Calculated properties

Within r2SCAN meta-GGA, V2Mg3O8 in Cmce is found to have a formation energy from the elements of -2.8 eV/atom.

Within r2SCAN+rVV10, ScI3O9 in R-3 is found to have a formation energy from the elements of -1.1 eV/atom.

Within r2SCAN+rVV10, CaGe3S4 in Pm is found to have a formation energy from the elements of -0.8 eV/atom.

A random solid solution of Cd0.5Sr0.5CN2 in R-3m was studied in r2SCAN meta-GGA, where its formation energy from the elements equals -0.5 eV/atom.

Within r2SCAN+rVV10, laitakarite (Bi4Se2S) is found to have a formation energy from the elements of -0.3 eV/atom.

Au2Sr5Ba4 in P2/m was studied in r2SCAN+rVV10, where its formation energy from the elements equals -0.2 eV/atom.

Within r2SCAN meta-GGA, FeSr2BaO5 in Immm is found to have a formation energy from the elements of -2.5 eV/atom.

A random solid solution of Zn0.2Mg1.8PN3 in Cmc2_1 was studied in r2SCAN meta-GGA, where its formation energy from the elements equals -1.1 eV/atom.

A random solid solution of Cu2ZnGeS2.5Se1.5 in I-42m was studied in r2SCAN meta-GGA, where its formation energy from the elements equals -0.5 eV/atom.

Sc3Pd12Sn in P4/mmm was studied in r2SCAN meta-GGA, where its formation energy from the elements equals -0.8 eV/atom.

parawollastonite (CaSiO3) in P21/c was studied in r2SCAN meta-GGA, where its formation energy from the elements equals -3.3 eV/atom. Experimentally, CaSiO3 (wollastonite, P-1) has a formation enthalpy of -1630 kJ/mol (298 K, derived from reaction equilibria, phase equilibrium experiments).

Within r2SCAN meta-GGA, a random solid solution of RuSi0.5Hf0.5 in Pm-3m is found to have a formation energy from the elements of -0.7 eV/atom.

A random alloy of GaTe0.886Se0.114 in P63/mmc was studied in r2SCAN+rVV10, where its formation energy from the elements equals -0.4 eV/atom.

TiZr3Ba4O12 in P4/mmm was studied in r2SCAN meta-GGA, where its formation energy from the elements equals -3.5 eV/atom.

Within r2SCAN meta-GGA, a random solid solution of Y0.5La1.5O3 in Ia-3 is found to have a formation energy from the elements of -3.7 eV/atom.

Within r2SCAN+rVV10, a random solid solution of Bi2S0.75Se2.25 in Pnma is found to have a formation energy from the elements of -0.4 eV/atom.

Within r2SCAN+rVV10, TiCrTe4 in C2/m is found to have a formation energy from the elements of -0.6 eV/atom.

Within r2SCAN meta-GGA, Ti6N5 in C2/m is found to have a formation energy from the elements of -1.9 eV/atom.

A random solid solution of GdDyO3 in Ia-3 was studied in r2SCAN meta-GGA, where its formation energy from the elements equals -3.8 eV/atom.

A random alloy of Sb1.25In0.75S3 in Pnma was studied in r2SCAN+rVV10 (remark: The cell didn't keep the structure that is given, since its atoms moved up to 1.2 Å from their sites, so its values are those of a distorted form), where its formation energy from the elements equals -0.4 eV/atom.

Within r2SCAN meta-GGA, DyP in Fm-3m is found to have a formation energy from the elements of -1.9 eV/atom.

CrScC2 in P6_3/mmc was studied in r2SCAN meta-GGA, where its formation energy from the elements equals -0.4 eV/atom.

A random solid solution of AuAl1.476Ga0.524 in Fm-3m was studied in r2SCAN meta-GGA, where its formation energy from the elements equals -0.4 eV/atom.

A random alloy of Mo0.938Cr0.062Te2 in P63/mmc was studied in r2SCAN+rVV10, where its formation energy from the elements equals -0.3 eV/atom.